Calculated properties

| Formula | Symmetry | System | Method | Formation energy [eV] |
|---|---|---|---|---|
| TiPt5Si | P4/mmm | neutral Pt vacancy, Pt-rich | LDA | 1.85 |
| Hf<sub>3</sub>CrC<sub>3</sub> | Cm | neutral C monovacancy, C-rich | r2SCAN | 2.09 |
| Hg<sub>2</sub>SeS | P-4m2 | neutral Se monovacancy, Se-rich | r2SCAN+rVV10 | 1.41 |
| RbAgHfTe<sub>3</sub> | Cmcm | neutral Ag monovacancy, Ag-rich | r2SCAN+rVV10 | -0.05 |
| Sr<sub>3</sub>Ge<sub>2</sub>As<sub>4</sub> | C2/c | neutral Sr monovacancy, Sr-rich | r2SCAN | 4.74 |
| Ca<sub>7</sub>Cd<sub>4</sub>Sb<sub>4</sub>Te<sub>5</sub> | P-3m1 | neutral Te monovacancy, Te-rich | r2SCAN+rVV10 | 4.62 |
| Sr<sub>6</sub>MgFe<sub>2</sub>WO<sub>14</sub> | P4/n | neutral O monovacancy, O-rich | r2SCAN | 1.21 |
| ScAgSi | F-43m | neutral Ag vacancy, Ag-rich | r2SCAN | 1.54 |
| SbCNS3F6 | P-1 | neutral Sb vacancy, Sb-rich | r2SCAN+rVV10 | 7.08 |
| ilmenite-type ZnTiO<sub>3</sub> | - | neutral O monovacancy, O-rich | HSE06 | 5.19 |
| Ca2PbZrO6 | R-3 | neutral O vacancy, O-rich | r2SCAN | 2.58 |
| Al<sub>2</sub>GeTe | I-42d | neutral Al monovacancy, Al-rich | r2SCAN+rVV10 | 2.44 |